First-principles data

Calculations on Ba3NbO9SrTa [P3m1, #156] with r2SCAN yield a theoretical density of 6.492 g/cm³, a mean distance to the closest neighbouring atom of 2.175 Å, a unit-cell parameter a of 5.964 Å, a Ta–neighbour distance averaged over the 6 closest atoms of 2.015 Å and a Nb–neighbour distance averaged over the 6 closest atoms of 2.021 Å.
Calculations on AlGa2P3 [F222, #22] with PBEsol yield a theoretical density of 4.486 g/cm³, a mean distance to the closest neighbouring atom of 2.477 Å, a unit-cell parameter a of 2.791 Å, a unit-cell parameter b of 6.765 Å, a c lattice constant of 20.34 Å and a P–neighbour distance averaged over the 6 closest atoms of 2.593 Å.
Calculations on Br4Pb6Se3Te [P1, #1] with r2SCAN yield a theoretical density of 6.373 g/cm³, a mean distance to the closest neighbouring atom of 2.986 Å, a unit-cell parameter a of 7.645 Å, a unit-cell parameter b of 8.835 Å, a c lattice constant of 9.083 Å and a Te–neighbour distance averaged over the 5 closest atoms of 3.165 Å.
With r2SCAN+D3(BJ), we obtain for HfTe8TiVZr [Cm, #8] a theoretical density of 6.771 g/cm³, a mean distance to the closest neighbouring atom of 2.811 Å, a unit-cell parameter a of 27.13 Å, a unit-cell parameter b of 3.853 Å, a c lattice constant of 6.728 Å and a β (conventional cell) of 104.4 degrees.